With PBE, we obtain for Sc2AlInO6 in Cm (remark: doubtful: the cell and its end members may not have kept one structure) a ScAlO3–ScInO3 mixing energy (C2/m endmembers as reference) of 49.21 meV atom⁻¹.